First-principles data

titanium diboride (TiB2) (P6/mmm, hexagonal), V_{B} (q = 0), removed B referred to the pure element by RPBE on rescaled r²SCAN geometries (remark: not checked against measurements) -> formation energy 3.10 eV
TaN (P-6m2), neutral Ta vacancy, removed Ta referred to the pure element by PBEsol on rescaled r²SCAN geometries (remark: not checked against measurements) -> formation energy 3.71 eV
IrAl (Pm-3m), neutral Al vacancy, removed Al referred to the pure element by PBEsol on rescaled r²SCAN geometries (remark: not checked against measurements; the real crystal is probably full of vacancies, unlike this ideal one) -> formation energy 1.56 eV
Ta2AlC (P6_3/mmc, hexagonal), V_{Al} (q = 0), removed Al referred to the pure element by r²SCAN (remark: not checked against measurements) -> formation energy 2.89 eV
scandium trialuminide (Al3Sc) (Pm-3m, cubic), V_{Al} (q = 0), removed Al referred to the pure element by RPBE on rescaled r²SCAN geometries (remark: not checked against measurements) -> formation energy 1.36 eV
trinickel silicide (Ni3Si) (Pm-3m, cubic), V_{Si} (q = 0), removed Si referred to the pure element by RPBE on rescaled r²SCAN geometries (remark: not checked against measurements) -> formation energy 3.37 eV
vanadium mononitride (VN) (P-6m2, hexagonal), v_{V} (q = 0), removed V referred to the pure element by r²SCAN+rVV10 on rescaled r²SCAN geometries (remark: not checked against measurements) -> formation energy 4.80 eV
titanium monocarbide (TiC) (Fm-3m, cubic), V_{C} (q = 0), removed C referred to the pure element by r²SCAN (remark: not checked against measurements) -> formation energy 0.85 eV
Ru2Al3 (I4/mmm), neutral Ru vacancy, removed Ru referred to the pure element by PBEsol on rescaled r²SCAN geometries (remark: not checked against measurements) -> formation energy 2.42 eV
Nb2N (P-31m), neutral N vacancy, the lowest of the inequivalent N sites, removed N referred to the pure element by r²SCAN+rVV10 on rescaled r²SCAN geometries (remark: not checked against measurements) -> formation energy 3.85 eV
V2AlC (P63/mmc), neutral V vacancy, removed V referred to the pure element by PBEsol on rescaled r²SCAN geometries (remark: not checked against measurements) -> formation energy 3.97 eV
Ti2CN (I4_1/amd, tetragonal), V_{C} (q = 0), reconstructed, with one N atom moved from its own site to a site of C, removed C referred to the pure element by r²SCAN (remark: not checked against measurements) -> formation energy 1.26 eV
AuAl2 (Fm-3m), neutral Au vacancy, removed Au referred to the pure element by r²SCAN (remark: not checked against measurements) -> formation energy 3.09 eV
cobalt metal (Co) (P6_3/mmc, hexagonal), V_{Co} (q = 0), ferromagnetic by RPBE (remark: not checked against measurements) -> formation energy 1.80 eV; vs experiment: Co (fcc, Fm-3m): vacancy formation energy 1.25 eV (polycrystal, 833 to 1333 K, inferred from quenched-in internal friction, attribution to single vacancies uncertain, quenching)
nickel monoaluminide (NiAl) (Pm-3m, cubic), V_{Ni} (q = 0), removed Ni referred to the pure element by PBEsol on rescaled r²SCAN geometries (remark: not checked against measurements) -> formation energy 1.15 eV
titanium (Ti) (P6_3/mmc, hexagonal), V_{Ti} (q = 0) by r²SCAN+rVV10 on rescaled r²SCAN geometries (remark: not checked against measurements) -> formation energy 2.42 eV; vs experiment: Ti (β (bcc), Im-3m): vacancy formation energy 1.55 eV
iridium dioxide (IrO2) (P4_2/mnm, tetragonal), V_{Ir} (q = 0), removed Ir referred to the pure element by r²SCAN+rVV10 on rescaled r²SCAN geometries (remark: not checked against measurements) -> formation energy 3.99 eV
ZrSi2 (Cmcm), neutral Zr vacancy, removed Zr referred to the pure element by r²SCAN (remark: not checked against measurements) -> formation energy 3.66 eV
tantalum disilicide (TaSi2) (P6_222, hexagonal), V_{Ta} (q = 0), removed Ta referred to the pure element by r²SCAN+rVV10 on rescaled r²SCAN geometries (remark: not checked against measurements) -> formation energy 3.46 eV
Ti2AlC (P6_3/mmc, hexagonal), V_{C} (q = 0), removed C referred to the pure element by RPBE on rescaled r²SCAN geometries (remark: not checked against measurements) -> formation energy 3.00 eV
Ti2AlN (P6_3/mmc, hexagonal), V_{N} (q = 0), removed N referred to the pure element by r²SCAN+rVV10 on rescaled r²SCAN geometries (remark: not checked against measurements) -> formation energy 5.17 eV
elemental iron (Fe) (Im-3m, cubic), V_{Fe} (q = 0), ferromagnetic by RPBE (remark: not checked against measurements) -> formation energy 2.00 eV; vs experiment: Fe (α, Im-3m): vacancy formation energy 1.6 eV (ferromagnetic)
vanadium disilicide (VSi2) (P6_222, hexagonal), v_{Si} (q = 0), removed Si referred to the pure element by r²SCAN (remark: not checked against measurements) -> formation energy 2.22 eV
ZrN (Fm-3m), neutral Zr vacancy, removed Zr referred to the pure element by r²SCAN+rVV10 on rescaled r²SCAN geometries (remark: not checked against measurements) -> formation energy 2.74 eV
copper dialuminide (CuAl2) (I4/mcm, tetragonal), V_{Cu} (q = 0), removed Cu referred to the pure element by r²SCAN (remark: not checked against measurements) -> formation energy 1.16 eV
titanium disilicide (TiSi2) (Fddd, orthorhombic), V_{Si} (q = 0), removed Si referred to the pure element by RPBE on rescaled r²SCAN geometries (remark: not checked against measurements) -> formation energy 2.37 eV
molybdenum mononitride (MoN) (Pnma, orthorhombic), V_{Mo} (q = 0), removed Mo referred to the pure element by PBEsol on rescaled r²SCAN geometries (remark: not checked against measurements; the defect's cell may have distorted, which slightly raises its energy) -> formation energy 1.38 eV
cobalt monoaluminide (CoAl) (Pm-3m, cubic), V_{Al} (q = 0), removed Al referred to the pure element by PBEsol on rescaled r²SCAN geometries (remark: not checked against measurements; run without spin, though r2SCAN would give the crystal moments) -> formation energy 3.20 eV
RuSi (Pm-3m), neutral Si vacancy, removed Si referred to the pure element by PBEsol on rescaled r²SCAN geometries (remark: not checked against measurements) -> formation energy 0.89 eV
tungsten silicide (WSi2) (I4/mmm, tetragonal), V_{W} (q = 0), removed W referred to the pure element by PBEsol on rescaled r²SCAN geometries (remark: not checked against measurements; vacancy energies converge slowly with the cell's size in this crystal) -> formation energy 3.13 eV
gold (Au) (Fm-3m, cubic), V_{Au} (q = 0) by r²SCAN+rVV10 on rescaled r²SCAN geometries (remark: not checked against measurements) -> formation energy 0.59 eV; vs experiment: Au (fcc, Fm-3m): vacancy formation energy 0.95 eV
HfC (Fm-3m), neutral C vacancy, removed C referred to the pure element by r²SCAN (remark: not checked against measurements) -> formation energy 1.46 eV